Calculated properties

SiH3(NiPr2) on a (2×1)-O overlayer at threefold hollows on Mo(110), θ_O = 1/2 ML, coverage 0.89 per nm², intact by r²SCAN+rVV10 (remark: at best metastable, as a reacted form is lower in r2SCAN+rVV10) → shortest bond from adsorbate H to surface Mo 1.93 angstrom, maximum change in Si–H bond length upon adsorption 0.108 angstrom, maximum change in Si–N bond length upon adsorption -0.020 angstrom